Task: estimate the r2SCAN+rVV10 result for amorphous Zr51Bi49 oxide (remark: a learned potential made the glass).
Answer: κ$_{min}$ (Cahill-Pohl, 300 K) 0.67 W/m-K, glass-limit thermal conductivity from Cahill's formula for T ≫ Θ$_{D}$ 0.71 W/m-K, v$_{L}$ 3.77 km/s and S-wave velocity 2.09 km/s

Q: What does r2SCAN+rVV10 give for amorphous hafnium silicon oxynitride (Hf$_{0.87}$Si$_{0.13}$O$_{1.195}$N$_{0.537}$) (remark: a learned potential made the glass)?
A: The κ$_{min}$ (Cahill-Pohl, 300 K) is 0.96 W/m-K, the glass-limit thermal conductivity from Cahill's formula for T ≫ Θ$_{D}$ is 1.1 W/m-K, the v$_{L}$ is 4.99 km/s and the S-wave velocity is 2.63 km/s.